Calculated properties

monoclinic BiAl(BO3)2 (space group C2) was studied in r2SCAN, where its elastic constant C44 equals 7.3 GPa, its elastic constant C55 equals 67.2 GPa, its elastic constant C66 equals 36.7 GPa, its elastic constant C15 equals -53.9 GPa, its elastic constant C25 equals 8.1 GPa and its elastic constant C35 equals -50.9 GPa.

Within r2SCAN, tetragonal chalcocite (cuprous sulfide) is found to have an elastic constant C11 of 151 GPa, an elastic constant C12 of 90.3 GPa, an elastic constant C13 of 82.9 GPa, an elastic constant C33 of 121 GPa, an elastic constant C44 of 41.8 GPa and an elastic constant C66 of 25.9 GPa.

Within PBEsol+U, trigonal CaCoRuO6 (space group P312) is found to have an elastic constant C11 of 241 GPa, an elastic constant C12 of 132 GPa, an elastic constant C13 of 64.4 GPa, an elastic constant C33 of 108 GPa, an elastic constant C44 of 40.7 GPa and an elastic constant C15 of -14.5 GPa.

Sr5Ca3Si4 (space group Pm) was studied in r2SCAN, where its elastic constant C11 equals 59.6 GPa, its elastic constant C12 equals 18.2 GPa, its elastic constant C13 equals 19.4 GPa, its elastic constant C22 equals 68.1 GPa, its elastic constant C23 equals 28.5 GPa and its elastic constant C33 equals 61.8 GPa.